compound & case & functional & remark & result \\
\hline
hydroxylated (0001) surface of α-quartz SiO$_{2}$ with 9.7 geminal silanol groups nm⁻² & etch step (*O)2SiF(OH) + HF(g) + H2O(g) → (*O)SiF2(OH) + *OH + H2O(g) (HF breaking the Si-O back bond, with H2O as the proton's relay), surface unit cell of 1.44 nm² & r²SCAN+rVV10 & the saddle covers only a later part of the step & Si-F distance at the transition state (a bond that the reaction forms) 1.68 Å; O-H distance at the transition state (a bond that the reaction forms, shorter of two) 0.96 Å; O-H distance at the transition state (a bond that the reaction forms, longer of two) 1.00 Å; F-H distance at the transition state (a bond that the reaction breaks) 2.61 Å; O-H distance at the transition state (a bond that the reaction breaks) 1.69 Å; Si-O distance at the transition state (a bond that the reaction breaks) 2.00 Å \\
H-terminated Si(110) (one H per surface Si atom) & etch step (*Si)(*SiH)2SiH + HF(g) + NH3(g) → (*Si)(*SiH)2SiF + H2(g) + NH3(g) (HF replacing H, with NH3 as the proton's relay), 1.25 nm² supercell & r²SCAN+rVV10 & - & Si-F distance at the transition state (a bond that the reaction forms) 1.69 Å; N-H distance at the transition state (a bond that the reaction forms) 1.02 Å; H-H distance at the transition state (a bond that the reaction forms) 1.11 Å; F-H distance at the transition state (a bond that the reaction breaks) 2.42 Å; N-H distance at the transition state (a bond that the reaction breaks) 1.20 Å; Si-H distance at the transition state (a bond that the reaction breaks) 1.66 Å \\